Crystal  Space group  System  Method  Result
RbNa2BN2  I4/mmm  -  PBEsol  bulk modulus B$_0$ 45 GPa
triclinic SrAgIBr$_5$  P1, triclinic  -  LDA  calculated E$_{gap}$ 0.00 eV
Sr4PBiO  I4mm  -  PBEsol+D3  m$_e$* 0.20 m_e
tetragonal NaMg$_2$AlS$_4$  I$\bar{4}$2m, tetragonal  +2.4% biaxial strain in the (100) plane, other dimensions held  PBEsol  strain energy 8.190 meV atom⁻¹; ⟨σ$_∥$⟩ (tension positive) 2.321 GPa